First-principles data

GaAlPSb (space group #160)
functional: GGA-PBEsol
density of electronic states g(E) within roughly 0.4 eV on either side of the Fermi level: 0.056 states/eV per atom

Zr2Mo2C3Si (space group #186), Sc_Zr center (6-fold site), 8.33% Sc
functional: r²SCAN
density of electronic states g(E) within roughly 0.4 eV on either side of the Fermi level: 0.362 states/eV per atom

tetragonal diiron arsenide
functional: GGA-PBE
density of electronic states g(E) within roughly 0.4 eV on either side of the Fermi level: 0.979 states/eV per atom
degree of spin polarisation around E_F: -53.75 %
highest spin magnetic moment among all atomic sites: 2.503 μB
experimental value: ordered moment = 1.28 μB (Cu2Sb type, for Fe, M(I) site)

HfTaSi (space group #69), Nb_Ta center, 25% Nb
functional: GGA-PBE
density of electronic states g(E) within roughly 0.4 eV on either side of the Fermi level: 0.538 states/eV per atom

Ba2LaAg3O7 (space group #47), N_O center (site 1 of 4), 14.3% N
functional: revPBE
density of electronic states g(E) within roughly 0.4 eV on either side of the Fermi level: 0.484 states/eV per atom

orthorhombic tungsten phosphide
functional: r²SCAN
density of electronic states g(E) within roughly 0.4 eV on either side of the Fermi level: 0.437 states/eV per atom

VZn3 (space group #221), Ga_Zn center, 1 in 24
functional: r²SCAN
density of electronic states g(E) within roughly 0.4 eV on either side of the Fermi level: 0.452 states/eV per atom

Pd2Al3 (space group #12), Al_Pd^{×} center, under -1.5% of biaxial strain in the (11-20) plane, 30-atom cell
functional: GGA-PBEsol
density of electronic states g(E) within roughly 0.4 eV on either side of the Fermi level: 0.213 states/eV per atom

indium bismuthide (space group #129), Sn_Bi center, 25% Sn
functional: WC
density of electronic states g(E) within roughly 0.4 eV on either side of the Fermi level: 0.449 states/eV per atom

SrZrIn6 (space group #123)
functional: LDA
density of electronic states g(E) within roughly 0.4 eV on either side of the Fermi level: 0.497 states/eV per atom

CuBi2 (space group #140)
functional: GGA-PBEsol
density of electronic states g(E) within roughly 0.4 eV on either side of the Fermi level: 0.490 states/eV per atom

ScTaInC (space group #187), Pb_In center (next to 6 In and 6 Sc), 25% Pb
functional: LDA (VWN)
density of electronic states g(E) within roughly 0.4 eV on either side of the Fermi level: 0.349 states/eV per atom